formula, space group, theory, calculated least direct gap [eV], density [g/cm³]
Al2ZnCuSi3BN8, P-4, hybrid DFT (HSE06), 4.15, 4.32